Task: estimate the r²SCAN result for a (10-10)-oriented surface of trigonal TbH3 (outermost layer H, subsurface TbH2).
Answer: tensile surface stress τ averaged over in-plane directions 0.2 N/m

Q: What does r²SCAN+rVV10 give for a (110)-oriented surface of orthorhombic GaAgSe2 (Pmn21, no. 31) (outermost layer Ga (out of GaSe), subsurface Se (out of GaSe) and Se)?
A: The tensile surface stress τ averaged over in-plane directions is -0.3 N/m.

Q: What does r²SCAN+rVV10 give for a (103)-oriented surface of monoclinic GeSb4S7 (P21/m, no. 11) (outermost layer S, subsurface S, half a plane of Ge2S2, Sb, Sb, S, Sb and S)?
A: The tensile surface stress τ averaged over in-plane directions is 0.1 N/m.

Task: estimate the r²SCAN result for a (110)-oriented surface of cubic Rh4LaBa (F-43m, no. 216) (outermost layer half a plane of Rh, subsurface BaLaRh2).
Answer: tensile surface stress τ averaged over in-plane directions 1.6 N/m

Task: estimate the r²SCAN result for a (101)-oriented surface of orthorhombic AlPtLa (Pnma, no. 62) (outermost layer La, subsurface Pt).
Answer: tensile surface stress τ averaged over in-plane directions 2.1 N/m

Task: estimate the r²SCAN result for a (110)-oriented surface of orthorhombic Cd3Tm (Cmcm, no. 63) (outermost layer Cd, subsurface Cd and Cd).
Answer: tensile surface stress τ averaged over in-plane directions 0.7 N/m

Task: estimate the r²SCAN result for a (100)-oriented surface of orthorhombic AuMgCa (Pnma, no. 62) (outermost layer Ca, subsurface Mg).
Answer: tensile surface stress τ averaged over in-plane directions 1.1 N/m

Q: What does r²SCAN give for a (100)-oriented surface of orthorhombic InCa2LiGe2 (Pnma, no. 62) (outermost layer LiCa, subsurface CaIn)?
A: The tensile surface stress τ averaged over in-plane directions is 0.7 N/m.

Task: estimate the r²SCAN result for a (001)-oriented surface of tetragonal Au2SrSi2 (I4/mmm, no. 139) (outermost layer half a plane of Au, subsurface Si).
Answer: tensile surface stress τ averaged over in-plane directions -1.2 N/m

Task: estimate the r²SCAN+rVV10 result for the (211) surface of KInTe2 (I4/mcm) (ending in KIn over Te).
Answer: tensile surface stress τ averaged over in-plane directions 0.0 N/m

Task: estimate the r²SCAN result for a (001)-oriented surface of tetragonal FeTa4P (P4/mcc, no. 124) (outermost layer half a plane of FeP, subsurface 4 Ta).
Answer: tensile surface stress τ averaged over in-plane directions 3.1 N/m

Q: What does r²SCAN+rVV10 give for a (001)-oriented surface of tetragonal Ba3P2 (I-42d, no. 122) (outermost layer 2 Ba, subsurface 2 P)?
A: The tensile surface stress τ averaged over in-plane directions is 0.3 N/m.

Task: estimate the r²SCAN result for a (0001)-oriented surface of trigonal PtZnSbO6 (P-31c, no. 163) (outermost layer half a plane of Zn, subsurface 3 O).
Answer: tensile surface stress τ averaged over in-plane directions -2.3 N/m

Task: estimate the r²SCAN result for a (001)-oriented surface of tetragonal Ti2Y2Ge2N (I4/mmm, no. 139) (outermost layer Y, subsurface Ge).
Answer: tensile surface stress τ averaged over in-plane directions 1.7 N/m

Q: What does r²SCAN give for a (001)-oriented surface of tetragonal Pd2Si (P4/nmm, no. 129) (outermost layer Pd, subsurface Si)?
A: The tensile surface stress τ averaged over in-plane directions is 0.0 N/m.

Q: What does r²SCAN give for a (100)-oriented surface of orthorhombic Al2CoY (Cmcm, no. 63) (outermost layer Al2CoY, subsurface Al2CoY)?
A: The tensile surface stress τ averaged over in-plane directions is 1.6 N/m.

Q: What does r²SCAN+rVV10 give for the (10-10) surface of GeSiTe3 (P-31m) (ending in 2 Te over Ge)?
A: The tensile surface stress τ averaged over in-plane directions is 0.3 N/m.

Q: What does r²SCAN give for the (001) surface of Ag5Hg4P8Cl5 (C2/m) (ending in half a plane of Ag over 2 Cl)?
A: The tensile surface stress τ averaged over in-plane directions is 0.3 N/m.

Task: estimate the r²SCAN result for a (100)-oriented surface of orthorhombic Cu4BaS3 (Cmcm, no. 63) (outermost layer Cu4BaS3, subsurface Cu4BaS3).
Answer: tensile surface stress τ averaged over in-plane directions -0.2 N/m

Task: estimate the r²SCAN result for the (111) surface of Lu3SnC (Pm-3m) (ending in half a plane of C over Lu3Sn).
Answer: tensile surface stress τ averaged over in-plane directions 0.9 N/m

Q: What does r²SCAN+U give for a (001)-oriented surface of tetragonal NiLa2O4 (I4/mmm, no. 139) (outermost layer O, subsurface La)?
A: The tensile surface stress τ averaged over in-plane directions is 4.6 N/m.

Q: What does r²SCAN give for the (001) surface of Nb4RhPt3 (C2/m) (ending in half a plane of Pt over Nb, Pt, Nb and Rh)?
A: The tensile surface stress τ averaged over in-plane directions is 1.8 N/m.

Task: estimate the r²SCAN result for a (110)-oriented surface of Cu3Au-type InZr3 (outermost layer half a plane of ZrIn, subsurface 2 Zr).
Answer: tensile surface stress τ averaged over in-plane directions 1.8 N/m

Task: estimate the r²SCAN+rVV10 result for a (010)-oriented surface of monoclinic DyK3As2S8 (C2/c, no. 15) (outermost layer half a plane of K, subsurface KS2) (remark: 4f levels left out).
Answer: tensile surface stress τ averaged over in-plane directions 0.2 N/m

Q: What does r²SCAN+rVV10 give for a (100)-oriented surface of cubic Ga3InAs4 (P-43m, no. 215) (outermost layer half a plane of Ga, subsurface 2 As)?
A: The tensile surface stress τ averaged over in-plane directions is 0.1 N/m.

Task: estimate the r²SCAN result for a (101)-oriented surface of tetragonal Ag2TbSi2 (I4/mmm, no. 139) (outermost layer half a plane of Tb, subsurface Ag).
Answer: tensile surface stress τ averaged over in-plane directions 0.2 N/m

Task: estimate the r²SCAN+rVV10 result for the (010) surface of Ba3Al2S6 (C2/c) (ending in Ba over 2 S).
Answer: tensile surface stress τ averaged over in-plane directions 0.4 N/m

Q: What does r²SCAN give for the (11-2) surface of Ni2Pt (C2/m) (ending in Ni2Pt over Ni2Pt)?
A: The tensile surface stress τ averaged over in-plane directions is 2.3 N/m.

Task: estimate the r²SCAN result for the (01-12) surface of NiCu (R-3m) (ending in NiCu over NiCu).
Answer: tensile surface stress τ averaged over in-plane directions 1.6 N/m

Task: estimate the r²SCAN result for a (10-11)-oriented surface of rhombohedral NbHf3C2N2 (R-3m, no. 166) (outermost layer half a plane of Nb, subsurface N).
Answer: tensile surface stress τ averaged over in-plane directions -0.8 N/m

Task: estimate the r²SCAN result for the (110) surface of Sr2TmReO6 (Fm-3m) (ending in 2 O over Sr2TmReO2).
Answer: tensile surface stress τ averaged over in-plane directions 0.7 N/m

Task: estimate the r²SCAN+rVV10 result for a (001)-oriented surface of monoclinic C2H3KS3 (P21/c, no. 14) (outermost layer H, subsurface S).
Answer: tensile surface stress τ averaged over in-plane directions 0.1 N/m